monoclinic Ga2O3, complex formed by substitutional Mg on the Ga site and a native Ga interstitial, in its lowest form at each charge / hybrid DFT (HSE06) (remark: a charge isn't stable at this strain; not checked against measurements) / Fermi level above E_V at which the stable charge state changes between +2 and 0, with +2% biaxial strain in the (001) plane: 4.037 eV